First-principles data

interstitial H near the interface of amorphous Al2O3 on amorphous SiO2, 3.6 Å into the amorphous SiO2 from interface 1, bonded to 1 O at charge +1, bonded to 1 Si at charge -1 by HISS (remark: one site in one model; its depth differs with its charge; the same calculation in HSE06 missed its lab check) -> transition level above valence band of amorphous Al2O3 (+1/-1) 4.56 eV